Formula, Space group, Functional, Width of the spectral range with hyperbolic behavior [eV], C* (CIE L*C*h), Color coordinate L*, red–green coordinate a*, b*, Minimum plasma energy over polarizations [eV]
BeAlB4, #63, DFT-r2SCAN, 0.00, 3, 72, -1, -3, 4.13